Computed values

Compound, Space group, Method, Formation enthalpy [eV atom⁻¹]
orthorhombic La2Pt4In5, "Fmmm, No. 69", r2SCAN, -0.76
trigonal TlAm2I6, "P-31m, No. 162", r2SCAN+rVV10, -1.32
rhombohedral KGdPo2, "R-3m, No. 166", r2SCAN+rVV10, -1.36
monoclinic CuMnPtO6, "C2/c, No. 15", r2SCAN+U, -0.91
orthorhombic Zr3Co2Sn3, "Cmcm, No. 63", r2SCAN, -0.40
orthorhombic Cu2AuSn, "Ama2, No. 40", r2SCAN, 0.04
rhombohedral Y3HfCo8, "R3m, No. 160", r2SCAN, -0.11
tetragonal RuRh6Ga, "P4/mmm, No. 123", r2SCAN, -0.17
monoclinic Ca3Pd2Sn4, "C2/m, No. 12", r2SCAN, -0.73
LaYSc2, Fm-3m, r2SCAN, 0.08
monoclinic PtInGa4, "P2_1/m, No. 11", r2SCAN, -0.25
tetragonal FeNi12Sb3, "P4/mmm, No. 123", r2SCAN, -0.09